Task: estimate the MACE-MPA-0+D3(BJ) (machine-learned potential) result for BiSbSeTe2 in P21/m.
Answer: modulus of rigidity (Hill average) 17.75 GPa and Hill Young's modulus E_H 45.32 GPa

Task: estimate the GGA-PBEsol result for SrPbHf2O6 in Fm-3m (on the lattice of SrCaHf2O6).
Answer: calculated min. direct gap 3.244 eV

Task: estimate the GGA-PBE result for Mo1 O8 W3 in Imm2, No. 44 (remark: doubtful: it includes the strain energy of another functional's geometry).
Answer: enthalpy of formation -1.94 eV per atom

Q: What does LDA give for Cs2 Fe1 Ga1 S4 in C2, No. 5 (+3% (001) biaxial strain)?
A: The volume is 28.7 Å³ per atom.

Q: What does GGA-PBE give for Ba3 Hf1 O9 Sn2 in P4/mmm, No. 123 (external pressure of 3 GPa)?
A: The electron effective mass is 0.25 m₀.

Q: What does MACE-MPA-0 (machine-learned potential) give for Al1 O3 Y1 in R3, No. 146 (remark: without LO-TO splitting)?
A: The top zone-centre optical mode is 670 1/cm.

Q: What does HSE06@PBE give for Ba1 O6 Pb2 Sr1 in Pmma, No. 51 (Pmma-type order, 67% pairs of dissimilar atoms)?
A: The calculated energy gap is 0.80 eV.

Task: estimate the r²SCAN result for C2 Co3 Cu3 Mg2 in P-4m2, No. 115 (external pressure of 2.5 GPa).
Answer: volume 11.0 Å³ per atom